DFT results

MACE-MPA-0 (machine-learned potential) gives CeRu2BP (Cmcm) a bulk modulus K of 173 GPa.
PET-OMat-S (machine-learned potential) gives BaCaRh4In2 (P2/m) a bulk modulus K of 60 GPa.
PET-OMat-S (machine-learned potential) gives Ir4P4Se3S (R3) a bulk modulus K of 177 GPa.
PBEsol predicts that MgCdO2 (P4/nmm) has a bulk modulus K of 147 GPa.
r²SCAN gives MgSc2Se2S2 (C2) a bulk modulus K of 28 GPa.
r²SCAN predicts that CsYS2 (P63/mmc) has a bulk modulus K of 45 GPa.
r²SCAN predicts that GaFe3Mg2 (R-3m) has a bulk modulus K of 96 GPa.
PET-OMat-S+D3(BJ) (machine-learned potential) gives Cu2HgSnSSe3 (Cm) a bulk modulus K of 62 GPa.